Relaxed structures from a DFT study of these cases:
- Sn in place of one Al atom in the top plane of the Al-terminated NiAl(100) surface
- Sn in place of one Al atom 2.9 Å below the Al-terminated NiAl(100) surface
- Sn in place of one Al atom 5.7 Å below the Al-terminated NiAl(100) surface

They can include metastable forms, forms that only their symmetry keeps from distorting, and reference structures, such as a clean host or a free molecule. Many lattices were held, and may come from another functional. Learned potentials proposed many of the starting structures, and made any amorphous part.

A slab (39 Al, 32 Ni and 1 Sn atoms), relaxed in rev-vdW-DF2 with the first 24 atoms held:
72
Lattice="8.1419 0 0 0 8.1419 0 0 0 25" pbc="T T F"
Al 2.035 0 5.5
Al 6.106 0 5.5
Al 0 2.035 5.5
Al 4.071 2.035 5.5
Al 2.035 4.071 5.5
Al 6.106 4.071 5.5
Al 0 6.106 5.5
Al 4.071 6.106 5.5
Ni 0 0 6.939
Ni 4.071 0 6.939
Ni 2.035 2.035 6.939
Ni 6.106 2.035 6.939
Ni 0 4.071 6.939
Ni 4.071 4.071 6.939
Ni 2.035 6.106 6.939
Ni 6.106 6.106 6.939
Al 2.035 0 8.379
Al 6.106 0 8.379
Al 0 2.035 8.379
Al 4.071 2.035 8.379
Al 2.035 4.071 8.379
Al 6.106 4.071 8.379
Al 0 6.106 8.379
Al 4.071 6.106 8.379
Ni 2.03 2.036 9.836
Ni 6.112 2.036 9.835
Ni 0 4.075 9.834
Ni 4.071 4.077 9.835
Ni 2.032 6.107 9.834
Ni 6.11 6.107 9.834
Ni 0 8.138 9.834
Ni 4.071 8.137 9.835
Al 4.071 2.036 11.248
Al -0.001 2.036 11.26
Al 2.033 4.074 11.258
Al 6.109 4.074 11.258
Al 0 6.107 11.263
Al 4.071 6.107 11.26
Al 2.033 8.14 11.258
Al 6.109 8.14 11.258
Ni 2.032 2.036 12.667
Ni 6.109 2.036 12.668
Ni 0 4.077 12.696
Ni 4.071 4.074 12.668
Ni 2.03 6.107 12.696
Ni 6.112 6.107 12.696
Ni 0 8.137 12.696
Ni 4.071 8.14 12.668
Al 2.037 0.002 14.124
Al 6.105 0.002 14.124
Al 0 2.036 14.136
Al 4.07 2.037 14.109
Al 2.037 4.07 14.125
Al 6.105 4.071 14.125
Al 4.071 6.107 14.136
Al 0 6.107 14.165
Ni 4.071 0.01 15.591
Ni 2.043 2.036 15.591
Ni 6.097 2.037 15.591
Ni 0 4.098 15.62
Ni 4.071 4.064 15.593
Ni 2.009 6.107 15.62
Ni 6.135 6.107 15.62
Ni 0.001 8.115 15.619
Al 2.058 0.023 16.964
Al 6.085 0.023 16.963
Al 4.071 2.036 16.982
Al 8.141 2.036 16.958
Al 2.057 4.049 16.964
Al 6.085 4.05 16.965
Al 4.072 6.108 16.958
Sn 0.003 6.11 17.678

A slab (39 Al, 32 Ni and 1 Sn atoms), relaxed in rev-vdW-DF2 with the first 24 atoms held:
72
Lattice="8.1419 0 0 0 8.1419 0 0 0 25" pbc="T T F"
Al 2.035 0 5.5
Al 6.106 0 5.5
Al 0 2.035 5.5
Al 4.071 2.035 5.5
Al 2.035 4.071 5.5
Al 6.106 4.071 5.5
Al 0 6.106 5.5
Al 4.071 6.106 5.5
Ni 0 0 6.939
Ni 4.071 0 6.939
Ni 2.035 2.035 6.939
Ni 6.106 2.035 6.939
Ni 0 4.071 6.939
Ni 4.071 4.071 6.939
Ni 2.035 6.106 6.939
Ni 6.106 6.106 6.939
Al 2.035 0 8.379
Al 6.106 0 8.379
Al 0 2.035 8.379
Al 4.071 2.035 8.379
Al 2.035 4.071 8.379
Al 6.106 4.071 8.379
Al 0 6.106 8.379
Al 4.071 6.106 8.379
Ni 2.038 2.035 9.834
Ni 6.104 2.035 9.833
Ni 0 4.073 9.833
Ni 4.071 4.077 9.834
Ni 2.041 6.106 9.834
Ni 6.1 6.106 9.833
Ni 0 8.14 9.833
Ni 4.071 8.136 9.834
Al 0 2.035 11.226
Al 4.071 2.035 11.244
Al 0 6.106 11.244
Al 2.04 4.076 11.259
Al 6.102 4.076 11.259
Al 4.071 6.107 11.27
Al 2.04 8.137 11.259
Al 6.102 8.137 11.259
Ni 4.071 0.003 12.693
Ni 2.091 2.036 12.656
Ni 6.051 2.035 12.655
Ni 0 4.127 12.655
Ni 4.071 4.068 12.693
Ni 2.032 6.106 12.693
Ni 6.11 6.106 12.693
Ni -0.001 8.086 12.656
Al 4.072 2.036 14.172
Sn 8.141 2.036 14.18
Al 2.066 4.102 14.159
Al 6.078 4.1 14.159
Al 0 6.106 14.172
Al 4.071 6.107 14.155
Al 2.065 8.112 14.159
Al 6.076 8.111 14.159
Ni 4.069 -0.001 15.653
Ni 2.09 2.038 15.742
Ni 6.053 2.033 15.75
Ni 0.003 4.124 15.748
Ni 4.073 4.072 15.652
Ni 2.037 6.108 15.653
Ni 6.105 6.105 15.651
Ni 8.138 8.088 15.744
Al 2.058 4.093 17.043
Al 6.088 4.092 17.041
Al 4.071 6.107 17.026
Al 2.053 8.124 17.04
Al 6.085 8.118 17.043
Al 0.002 2.034 17.106
Al 4.07 2.036 17.082
Al 0 6.107 17.081

A slab (39 Al, 32 Ni and 1 Sn atoms), relaxed in rev-vdW-DF2 with the first 24 atoms held:
72
Lattice="8.1419 0 0 0 8.1419 0 0 0 25" pbc="T T F"
Al 2.035 0 5.5
Al 6.106 0 5.5
Al 0 2.035 5.5
Al 4.071 2.035 5.5
Al 2.035 4.071 5.5
Al 6.106 4.071 5.5
Al 0 6.106 5.5
Al 4.071 6.106 5.5
Ni 0 0 6.939
Ni 4.071 0 6.939
Ni 2.035 2.035 6.939
Ni 6.106 2.035 6.939
Ni 0 4.071 6.939
Ni 4.071 4.071 6.939
Ni 2.035 6.106 6.939
Ni 6.106 6.106 6.939
Al 2.035 0 8.379
Al 6.106 0 8.379
Al 0 2.035 8.379
Al 4.071 2.035 8.379
Al 2.035 4.071 8.379
Al 6.106 4.071 8.379
Al 0 6.106 8.379
Al 4.071 6.106 8.379
Ni 0.063 0 9.821
Ni 4.008 0 9.821
Ni 2.036 2.039 9.849
Ni 6.107 2.098 9.821
Ni 0.003 4.071 9.849
Ni 4.068 4.071 9.849
Ni 6.106 6.044 9.821
Ni 2.035 6.103 9.849
Al 2.035 0.001 11.303
Sn 6.106 0.001 11.306
Al 0.032 2.069 11.299
Al 4.039 2.069 11.299
Al 2.035 4.072 11.299
Al 6.106 4.072 11.303
Al 0.032 6.075 11.299
Al 4.039 6.074 11.299
Ni 2.036 2.039 12.746
Ni 0.002 4.072 12.747
Ni 4.068 4.072 12.747
Ni 2.035 6.105 12.747
Ni 0.062 0.002 12.786
Ni 4.009 0.001 12.786
Ni 6.107 2.099 12.786
Ni 6.106 6.046 12.786
Al 2.035 0.002 14.223
Al 6.107 0.002 14.245
Al 0.007 2.044 14.209
Al 4.064 2.044 14.209
Al 2.035 4.073 14.205
Al 6.106 4.073 14.223
Al 0.007 6.102 14.209
Al 4.064 6.101 14.209
Ni 0 0.002 15.708
Ni 4.07 0.002 15.706
Ni 2.035 2.043 15.722
Ni 6.106 2.039 15.706
Ni 0.004 4.074 15.721
Ni 4.066 4.073 15.721
Ni 2.035 6.104 15.72
Ni 6.106 6.109 15.707
Al 2.036 0.004 17.072
Al 6.106 0.004 17.08
Al 4.076 2.035 17.07
Al 8.138 2.036 17.07
Al 2.036 4.075 17.075
Al 6.106 4.075 17.071
Al 4.074 6.112 17.069
Al 8.139 6.113 17.07
